Calculated properties

When the reaction Ta(NMe2)5 → Ta(NMe2)4* + NMe2* (with further changes of bonds; Ta(NMe2)5 = pentakis(dimethylamido)tantalum) on Cu2O(100) with 5.6 bridging OH per nm² (a model of copper's native oxide) (1.43 nm² cell, gas at 10 Pa) is calculated with transition-state theory on r²SCAN+rVV10 (remark: this method missed its lab check on sticking probabilities; other bonds change too; the product can fall back, so it assumes a further step that takes 1 s; the saddle may be that of another motion; with estimated vibrations), the log10 of the net rate per site in s⁻¹, ignoring competing reactions (150 °C) is 2.8, the log10 of the net rate per site in s⁻¹, ignoring competing reactions (250 °C) is 1.5, the log10 of the net rate per site in s⁻¹, ignoring competing reactions (350 °C) is -0.6 and the log10 of the net rate per site in s⁻¹, ignoring competing reactions (450 °C) is -2.9.
When an In atom (in C2H6In; bonded to 2 C, and to 2 O of the surface) of reacted InMe3 (split into C2H6In (on O) and CH3 (on Al)) on amorphous Al$_{2}$O$_{3}$ with a surface OH density of 7.2 nm⁻² (coverage 0.90 per nm²) is calculated with r²SCAN ΔSCF on r²SCAN+rVV10 geometries (remark: its lab check passed, but had no case like this; one small patch, and a learned potential made the glass; the surface is metastable, as it has a lower form; its calibration, in a metal, may not carry over; other products may be lower), the core-level In 3d5/2 binding energy (from the vacuum level of the adsorbate-free surface, calibrated to one measured line) is 449.77 eV.
When one O$_{2}$ molecule on free-standing nanoporous monolayer h-BN (one six-atom ring removed, 6 rim atoms each terminated by one H) (at the transition state for passing through) is calculated with HSE06-D3(BJ) on r²SCAN+rVV10 geometries (remark: the molecule can also react with the sheet), the net spin moment is 2 μB and the calculated gap between the filled and empty levels at Γ (in a periodic sheet of 72 atoms) is 2.21 eV.
We ran r²SCAN on shear displacement of 1/2[1$\bar{1}$0] across the (111) slip plane in Ir (space group Fm$\bar{3}$m) (remark: not checked against measurements) and found that its unstable stacking fault energy (relaxed only along the normal) is 1280 mJ/m², its fraction of the slip at the energy's maximum (relaxed only along the normal) is 0.5 and its greatest restoring stress (relaxed only along the normal) is 18.12 GPa.
We ran ωB97M-V//ωB97X-D3(BJ) on the gas-phase dissociative electron attachment e⁻ + Si(iBu)Cl2 → Si(iBu)Cl + Cl⁻ (remark: not checked against measurements) and found that its thermochemical threshold energy at 0 K is -0.29 eV.
When the reaction In* + 3 F* + Ga(NMe2)3(g) → In vacancy + InF2(NMe2)(g) + GaF(NMe2)2(g) at a top In atom (originally bonded to 3 O and 3 F) on F-terminated bixbyite In$_{2}$O$_{3}$(111) (3.4 F nm⁻²) (1.78 nm² cell) is calculated with HSE06-D3(BJ)//r²SCAN+rVV10 (remark: r2SCAN+rVV10 missed its lab check on which materials etch), the overall reaction energy per atom removed is 5.81 eV.
When an O atom (bonded to 2 In and 1 Zn; 3.64 Å from the defect) at interstitial H (charge +1; as a hydroxyl; nearest metals In at 2.5 Å, In at 2.7 Å, In at 2.8 Å, Zn at 2.8 Å and In at 2.9 Å) in amorphous mixed oxide of indium, gallium and zinc in the atomic proportions 2:1:2 is calculated with HSE06 on r²SCAN geometries (remark: such values missed their lab check; a learned potential made the glass; includes a lasting rearrangement of the glass), the quadrupole coupling C_Q of ¹⁷O is 6.07 MHz.
When the reaction O-H* + Ge2H6 → O-GeH3* + GeH4 on methylated amorphous SiO2 (a model of SiOCH), with 2.8 Si-CH3 and 1.4 OH per nm² (1.45 nm² cell) is calculated with r²SCAN+rVV10 (remark: one patch of a glass that a learned potential made; the slab may have a lower form), the H-Ge distance at the transition state (a bond that the reaction forms) is 2.09 Å, the Ge-O distance at the transition state (a bond that the reaction forms) is 2.05 Å, the O-H distance at the transition state (a bond that the reaction breaks) is 1.05 Å, the Ge-Ge distance at the transition state (a bond that the reaction breaks) is 2.94 Å and the lower bound on the transition state's imaginary frequency is 306 cm-1.